First-principles data

* Cu2Si (Immm): r²SCAN polycrystalline transverse sound velocity 2.575 km s⁻¹, θ_D from elastic constants 377.0 K